With DFT-HSE06, we obtain for the Cl_{C}–O_{i} complex in 4H-SiC (lowest-energy configuration for each charge state) (remark: its two charges lie on unlike sites or axes; not checked against measurements) an ε(+3/+1) − E_VBM at ΔV/V = -1.5% (hydrostatic) of 0.573 eV, an ε(+3/+1) − E_VBM at ΔV/V = +1.5% (hydrostatic) of 0.614 eV, a (+3/+1) charge transition level above the VBM at -1% strain under uniaxial stress along [100], most favorable defect orientation of 0.497 eV and a (+3/+1) charge transition level above the VBM at +1% strain under uniaxial stress along [100], most favorable defect orientation of 0.597 eV. Calculations on B on Al's site next to a vacancy of Al in wurtzite AlN in P63mc (in its lowest form at each charge) with DFT-HSE06 (remark: not checked against measurements) yield an ε(-1/-2) − E_VBM at ΔV/V = -1.5% (hydrostatic) of 2.437 eV, an ε(-1/-2) − E_VBM at ΔV/V = +1.5% (hydrostatic) of 2.368 eV, a CTL (-1/-2) referenced to the valence band edge, -2% in-plane biaxial strain on (001) of 2.612 eV, a CTL (-1/-2) referenced to the valence band edge, +2% in-plane biaxial strain on (001) of 2.141 eV, a (-1/-2) charge transition level above the VBM at -1% strain under uniaxial stress along [100], most favorable defect orientation of 2.451 eV and a (-1/-2) charge transition level above the VBM at +1% strain under uniaxial stress along [100], most favorable defect orientation of 2.354 eV. Calculations on the C_{O}–F_{O} complex in ferroelectric orthorhombic HfO2 (lowest-energy configuration for each charge state) with DFT-HSE06 (remark: its two charges lie on unlike sites or axes; not checked against measurements) yield an ε(+1/-1) − E_VBM at ΔV/V = -1.5% (hydrostatic) of 2.928 eV, an ε(+1/-1) − E_VBM at ΔV/V = +1.5% (hydrostatic) of 2.926 eV, a CTL (+1/-1) referenced to the valence band edge, -2% in-plane biaxial strain on (001) of 2.937 eV, a CTL (+1/-1) referenced to the valence band edge, +2% in-plane biaxial strain on (001) of 2.939 eV, a (+1/-1) charge transition level above the VBM at -1% strain under uniaxial stress along [100] of 2.936 eV and a (+1/-1) charge transition level above the VBM at +1% strain under uniaxial stress along [100] of 2.915 eV.